Simulation summary

Formula & System & Theory & Remark & Surface energy [J/m²] \\
\hline
(110) surface of polar orthorhombic (Pmn21) HfO2 & bare, lowest termination found & r2SCAN+rVV10 & not checked against measurements & 1.66 \\
(110) surface of non-polar orthorhombic (Pbcn) ZrO2 & with water at a chemical potential of -1.5 eV from a free molecule's energy at 0 K, lowest termination found & r2SCAN+rVV10 & this method missed its lab check; the Pbcn crystal isn't quite a minimum & 1.28 \\